Simulation summary

compound, space group, system, functional, remark, "activation energy for vacancy-mediated diffusion at equilibrium, referenced to the most stable site [eV]"
Mo, Im-3m, Cd in solid solution, PBEsol on r²SCAN geometries, the same calculation in r2SCAN missed its lab check on differences between solutes, 3.87
Hf, P6_3/mmc, Re in solid solution, PBEsol on r²SCAN geometries, the same calculation in r2SCAN missed its lab check on differences between solutes, 3.11
W, Im-3m, Be in solid solution, RPBE on r²SCAN geometries, the same calculation in r2SCAN missed its lab check on differences between solutes, 4.87
Ir, Fm-3m, Sc in solid solution, DFT (r2SCAN), this method missed its lab check on differences between solutes, 4.18
Ta, Im-3m, Ir in solid solution, optB86b-vdW on r²SCAN geometries, the same calculation in r2SCAN missed its lab check on differences between solutes, 4.86